formula, symmetry, case, theory, remark, E_surf [J m-2], measured
Sc4AlN5, Immm, "(010) surface, 4.4 Å film", DFT (PBE), doubtful: it includes the strain energy of another functional's geometry, 1.03, -
tetragonal Ti₂CN, "P4/mmm, #123", "(110) face, 10.6 Å film", DFT (PBE), doubtful: it includes the strain energy of another functional's geometry, 1.36, -
chalcopyrite MgSiAs₂, -, "(110) face, 12.6 Å film", DFT (PBEsol), -, 0.71, -
trigonal ordered Ga₀.₂₅Al₀.₇₅N, "P3m1, #156", "(11-20) face, 7.8 Å film", PET-OMat-S (machine-learned potential), -, 2.10, -
tetragonal Fe₂CaPAs, "I4mm, #107", "(100) face, 5.8 Å film", DFT (PBE), doubtful, 1.63, -
tetragonal ordered Hf₀.₅Ti₀.₅N, "P4/nmm, #129", "(100) face, 7.8 Å film", PET-OMAD-S (machine-learned potential), -, 2.79, -
baddeleyite-type TaNO, -, "(001) face, 10.1 Å film", PET-OMat-S+D3(BJ) (machine-learned potential), -, 2.20, -
B2NAs, C2/m, "(010) surface, 5.2 Å film", r²SCAN+rVV10, doubtful: it includes the strain energy of another functional's geometry, 0.93, -
monoclinic Ni₄Fe, "C2/m, #12", "(100) face, 7.2 Å film", DFT (PBE), -, 2.28, -
auricupride (AuCu₃), -, "(111) face, 11.0 Å film", DFT (r2SCAN), doubtful: it includes the strain energy of another functional's geometry, 1.31, -
InSb, -, "(110) face, 7.0 Å film", DFT (PBE), -, 0.37, -
monoclinic NbCoO₄, "C2/m, #12", "(100) face, 5.8 Å film", BLYP, doubtful: it includes the strain energy of another functional's geometry, 0.64, -
stishovite (SiO₂), -, "(001) face, 6.7 Å film", DFT (r2SCAN), doubtful: it includes the strain energy of another functional's geometry, 3.09, "SiO2 (amorphous): mean surface energy = 0.259 J/m² (296 K, surface in air, HF solution calorimetry)"
marcasite FeTe2, Pnnm, "(010) surface, 15.4 Å film", DFT (PBEsol), -, 1.07, -
trigonal Al₂GaP₃, "P3m1, #156", "(11-20) face, 3.9 Å film", DFT (PBE), doubtful: it includes the strain energy of another functional's geometry, 0.67, -
tetragonal ZnNaAs, "P4/nmm, #129", "(100) face, 6.2 Å film", vdW-DF-cx, doubtful: it includes the strain energy of another functional's geometry, 0.78, -
Al2NP, P3m1, "(11-20) surface, 8.7 Å film", DFT (PBEsol), doubtful: it includes the strain energy of another functional's geometry, 0.41, -
L10 FeNi, "P4/mmm, #123", "(101) face, 6.2 Å film", r²SCAN+rVV10, doubtful: it includes the strain energy of another functional's geometry, 2.64, -
Sn2SeTe, R-3m, "(11-20) surface, 8.6 Å film", DFT (PBE), doubtful: it includes the strain energy of another functional's geometry, 0.18, -
orthorhombic Ni₃GeSi₂, "Pmmn, #59", "(001) face, 14.3 Å film", DFT (PBE), -, 1.28, -
CdO, Fm-3m, "(001) surface, 9.4 Å film", DFT (PBEsol), -, 0.69, "CdO (Fm-3m): mean surface energy = 0.5 J/m² (rough surface enthalpy from heat of dissolution of powder, heat of solution calorimetry)"
trigonal AlInScN₃, "P3m1, #156", "(11-20) face, 9.4 Å film", DFT (PBE), doubtful: it includes the strain energy of another functional's geometry, 1.86, -
rhombohedral PbCd, "R-3m, #166", "(11-20) face, 8.5 Å film", MACE-MPA-0 (machine-learned potential), -, 0.33, -
hexagonal TaSi₂, -, "(0001) face, 6.6 Å film", DFT (PBEsol), -, 2.60, -